Computed values

DFT (r2SCAN) predicts that monoclinic Hf2N2Te (space group No. 15) has a computed band gap of 1.50 eV. r2SCAN+rVV10 predicts that CsBaBi (space group P4/nmm) has a shear modulus of 5 GPa and a Young's modulus of 13 GPa. DFT (PBE) gives tetragonal ReMo2C2 (space group No. 139) a bulk modulus of 334 GPa. DFT (r2SCAN) predicts that tetragonal Ga4Ni2Co5Nb4 (space group No. 121) has a formation energy of -0.33 eV per atom.